When Al6As2PSb3 (P31m) is calculated with PBEsol, the G_H is 32.55 GPa, the polycrystalline Young's modulus (Hill) is 83.17 GPa, the largest normal-mode wavenumber at the simulation cell's Brillouin-zone center is 400.8 1/cm and the ΔH_mix relative to Al2AsSb (P3m1) and Al2PSb (P3m1) is -1.171 meV per atom. We ran SevenNet-0 (machine-learned potential) on a D022 TaPd3(1 0 0) slab (3.9 Å thin film) and found that its surface energy per unit area is 1.50 J/m².